α-cristobalite SiO2(101) with 4.9 single silanols per nm², band of the antisymmetric In-O stretch of OH bonded to In (one mode per cell) at the reacting site before the step In-O-H* + HfCl4 → In-O-HfCl3* + HCl (earlier: InMe3 binds at O-H and loses Me as CH4, then H2O replaces the grafted group's Me with OH, releasing CH4 (twice)), 1.6 nm² cell by rev-vdW-DF2 => mean length of the stretching bonds 2.026 Å